According to HSE06+D3, C2H8FN4O4P (space group #9) (-2.4% [001] uniaxial strain) has a longest P–neighbour distance in the first coordination sphere of 1.572 Å and a mean transverse strain ε_trans of 0.569 %. At the r2SCAN meta-GGA level, ordered InP0.5As0.5 (space group #6) (+1.6% (001) biaxial strain) shows a longest P–neighbour distance in the first coordination sphere of 2.601 Å and an ε⊥ (normal to the (001) plane) of -0.913 %. At the HSE06+D3 level, C9H7P3 (space group #2) (-1% (001) biaxial strain) shows a longest P–neighbour distance in the first coordination sphere of 1.820 Å and an ε⊥ (normal to the (001) plane) of 0.622 %. According to r2SCAN meta-GGA, Y5PAs4 (space group Immm) (+1.6% biaxial strain in the (001) plane) has a longest P–neighbour distance in the first coordination sphere of 2.945 Å and an ε⊥ (normal to the (001) plane) of -0.901 %. According to r2SCAN meta-GGA, Ga2AlP3 (space group #8) (4 GPa) has a longest P–neighbour distance in the first coordination sphere of 2.343 Å and a ΔV/V of -4.038 %. According to r2SCAN meta-GGA, Ba4RhP (space group #12) (+0.8% (001) biaxial strain) has a longest P–neighbour distance in the first coordination sphere of 3.158 Å and an ε⊥ (normal to the (001) plane) of -0.575 %. At the r2SCAN meta-GGA level, Sc6AsP2Sb3 (space group #12) (-0.5% (010) biaxial strain) shows a longest P–neighbour distance in the first coordination sphere of 2.697 Å and an ε⊥ (normal to the (010) plane) of 0.401 %. At the r2SCAN meta-GGA level, In4AlPAs4 (space group #8) (+1% (001) biaxial strain) shows a longest P–neighbour distance in the first coordination sphere of 2.591 Å and an ε⊥ (normal to the (001) plane) of -0.876 %.